According to LDA, VS2 in No. 194 has a magnetic moment per atom of 0.00 Bohr magnetons per atom.
At the PBE level, FeAlN2O8 in No. 5 shows a magnetic moment per atom of 0.42 Bohr magnetons per atom.
According to PBEsol, MnSe in No. 119 has a magnetic moment per atom of 0.00 Bohr magnetons per atom.
At the PW91 level, Mn3ZnN in No. 221 shows a magnetic moment per atom of 0.76 Bohr magnetons per atom.